formula & case & functional & remark & ΔG of reaction (25 °C) [kJ mol⁻¹] \\
\hline
formation of SiF4 and Si(OH)(NH2)3 from HF and Si(NH2)3(OSiF3) in aqueous solution & undissociated molecules at 1 mol/L in pure water, no explicit solvent & ωB97M-V/C-PCM//B3LYP-D4 & checked against only a few measurements & 0.9 \\
the aqueous reaction Br2 + GeH2(GeH3)2 → HBr + GeHBr(GeH3)2 & undissociated molecules at 1 mol/L in pure water, no explicit solvent & ωB97M-V/C-PCM//B3LYP-D4 & checked against only a few measurements & -185.1 \\